Bi1 Li2 O6 Ta1 in R3, #146; DD-r2SCANH; calculated widest gap near the Fermi level: 3.561 eV; calculated gap between filled and empty levels: 3.561 eV
WO3 in P4/nmm, Pt substituting for W, 1 in 8; r2SCAN (remark: doubtful: the moment doesn't fit the electron count, so bands are partly filled on this k-mesh); calculated widest gap near the Fermi level: 1.396 eV; calculated gap between filled and empty levels: 0.000 eV; vs measured: undoped WO3 (P21/c): band gap 2.8 eV (approximate)
SbTeBr in P3m1, S substituting for Te, 1 in 9; MS1; calculated widest gap near the Fermi level: 0.946 eV; calculated gap between filled and empty levels: 0.946 eV
Al1 B1 P2 in Pmn21, #31, Va_P^{0} (4-fold site), supercell of 32 atoms; HISS (remark: doubtful); calculated widest gap near the Fermi level: 0.748 eV
In1 N6 Sc2 Y3 in C2/m, #12, Hf_Y (site 1 of 2), substitution level 1/9; TASK; calculated widest gap near the Fermi level: 1.559 eV; calculated gap between filled and empty levels: 0.000 eV
pyrochlore lanthanum stannate, Nd_La, substitution level 1/8; HISS (remark: doubtful); calculated widest gap near the Fermi level: 5.351 eV; vs measured: undoped La2Sn2O7 (pyrochlore, Fd-3m): band gap 4.5 eV
PbCd2ZnSe4 in Cm, In substituting for Zn, 1 in 4; HSE06 (remark: doubtful: the k-mesh, or the interpolation on it, may be too coarse); calculated widest gap near the Fermi level: 0.853 eV
As1 Bi1 Mn1 O5 in P-1, #2, Cr_Mn, substitution level 1/4; HISS (remark: doubtful); calculated widest gap near the Fermi level: 3.462 eV
Cs1 K1 O2 in C2/c, #15, Va_Cs^{0}, supercell of 32 atoms; TASK (remark: doubtful: the cell's symmetry or starting geometry may have kept it from a lower structure); calculated widest gap near the Fermi level: 4.340 eV; calculated gap between filled and empty levels: 0.000 eV
Cs1 H1 Se1 in R3m, #160, Va_H^{0}, supercell of 36 atoms; RS-DDH (remark: doubtful); calculated widest gap near the Fermi level: 3.040 eV
Cd5ZnS3Se3 in R3; DD-PBE0; calculated widest gap near the Fermi level: 1.802 eV; calculated gap between filled and empty levels: 1.802 eV
Cu2ZnSiSe4 (copper zinc silicon selenide) in Pmn21, #31, I_Se (site 3 of 3), substitution level 1/16; SG4; calculated widest gap near the Fermi level: 0.339 eV; calculated gap between filled and empty levels: 0.000 eV; vs measured: undoped Cu2ZnSiSe4 (wurtz-stannite, Pmn21): band gap 2.2 eV (300 K, indirect)
HgZn3S3Se in P3m1; r2SCAN+D3(BJ)-ATM; calculated widest gap near the Fermi level: 0.804 eV; calculated gap between filled and empty levels: 0.804 eV
thortveitite-type manganese pyrophosphate, Fe_Mn, substitution level 1/8; PBEsol (remark: not the ground state; doubtful); calculated widest gap near the Fermi level: 0.769 eV
LaTaN2O in Pbcm, neutral La vacancy, 40-atom cell; PBE0; calculated widest gap near the Fermi level: 1.219 eV; net spin moment of the cell: 3 μB; largest spin moment on one atom: 0.451 μB; vs measured: undoped LaTaN2O (perovskite): optical gap 2.0 eV (powder, from absorption onset wavelength, diffuse reflectance)
Pb7 S4 Se3 in C2/m, #12, As_Se (site 2 of 2), substitution level 1/9; r2SCAN+rVV10; calculated widest gap near the Fermi level: 0.409 eV; calculated gap between filled and empty levels: 0.000 eV